Simulation summary

crystal  case  theory  ground-state Bader charge of Te [e]  Δq_Bader(Te) relative to the pristine bulk [e]
sphalerite-type CdTe  complex of a Te vacancy and an interstitial H atom, charge +1, atom: Te with 4 Cd at 2.76 to 2.87 Å, 4.7 Å from the defect  DFT (r2SCAN)  -0.58  0.02